Crystal, Symmetry, System, Functional, Remark, Result
In2GeSiO7, Cm, [010] axis strained uniaxially by -2%, SevenNet-l3i5 (machine-learned potential), -, total energy per atom referenced to zero strain 1.778 meV atom⁻¹; uniaxial stress (tension positive) -2.191 GPa
CdGa2GeN4, I-4, (001) plane strained biaxially by +1.5%, GGA-PBEsol, -, conduction-band effective mass 0.12 m_0
tetragonal zirconium oxide sulfide, P4/nmm, (001) plane strained biaxially by -1.5%, GW (G0W0 from PBE), -, calculated bandgap 1.50 eV
Ga5ScN6, R3, -, GGA-PBEsol, -, Debye temperature from elastic wave velocities 563.1 K
Ti2CN, R-3m, -, GGA-PBEsol, -, DOS near E_F (about ±0.2 eV) 0.316 states/eV per atom; mean Fermi velocity ⟨v_F⟩ 6.244 10⁵ m/s
Sr3NiSi2O8, C2/c, -, PBE+U, -, formation energy per atom -3.10 eV/atom
Pb2TiHfO6, P4/mmm, -, revTPSS, -, calculated min. direct gap 2.264 eV
Pb2FeTaO6, P4/mmm, +1.6% biaxial strain in the (001) plane, r²SCAN, not the ground state; doubtful, total energy per atom referenced to zero strain 6.834 meV atom⁻¹; mean in-plane stress (negative in compression) 5.213 GPa
ordered Au3Sn0.5Ge0.5, Pmm2, -, GGA-PBE, -, theoretical density 14.94 g/cm³; mean distance to the closest neighbouring atom 2.914 angstrom; lattice parameter along the a axis 5.025 angstrom; length of lattice vector b 5.971 angstrom; cell length c 5.087 angstrom; average nearest-neighbor distance at the 12-coordinate Au site 3.001 angstrom
Te3MoO12, Cmmm, -, LDA, -, calculated bandgap 0.00 eV
Co2Cu3, R-3m, (0001) plane strained biaxially by +3%, MACE-MPA-0 (machine-learned potential), -, cell volume per atom 12.0 Å^3/atom
Mn2OSe, R-3m, at 10 GPa, GGA-PBEsol, -, lattice parameter along the a axis 3.219 angstrom; cell length c 16.33 angstrom; theoretical density 6.964 g/cm³; mean distance to the closest neighbouring atom 2.225 angstrom; shortest O–X distance (X in the first shell) 2.133 angstrom; longest O–X distance (X = first-shell neighbor) 2.133 angstrom